DFT results

RPBE gives H at the asymmetric 61.9° grain boundary (1 -5 5)/(-7 -1 1) (Σ17) in fluorite CoSi2 (lowest arrangement found, 3.96 solute atoms per nm²) (remark: not checked against measurements; may depend on the cell's size) an avg. per-solute segregation energy (ref. ground-state site in bulk CoSi2, negative = attractive) of -0.58 eV.